formula & system & method & remark & result \\
\hline
CH₃CH(CH₃)NCHC surface species on a NiSi₂(111) slab with silicon termination & - & r2SCAN+rVV10//rev-vdW-DF2 & the same calculation in rev-vdW-DF2 missed its lab check & formation energy (against CH4(g), NH3(g) and H2(g)) 5.25 eV \\
gas-phase reaction Si(CH3)3(OCH3) + Si(NH2)4 → Si(CH3)3(NHSi(NH2)3) + CH3OH & second reactant: a molecular model of an amino group; surface modeled: silicon nitride & r2SCAN-D4//ωB97X-D3(BJ) & not checked against measurements & reaction enthalpy at 298 K 38.5 kJ/mol \\
single Ru atom on free-standing monolayer 1H-WS₂ with a V_WS6 vacancy complex (one W and its six S neighbours missing) & - & r2SCAN+rVV10 & this method missed its lab check; the empty opening is metastable & binding energy (at its deepest site, against the free atom, positive if bound) 7.44 eV; energy relative to bulk Ru (at its deepest site) -0.77 eV; energy relative to an adatom on the pristine sheet (at its deepest site) -4.92 eV \\
SiCH₃ surface species on a TaSi₂(10-12) slab with silicon termination & - & rev-vdW-DF2 & - & shortest bond from adsorbate Si to surface Si 2.43 Å; shortest bond from adsorbate Si to surface Ta 2.69 Å; C-H bond length within the adsorbate 1.10 Å; C-Si bond length within the adsorbate 1.89 Å \\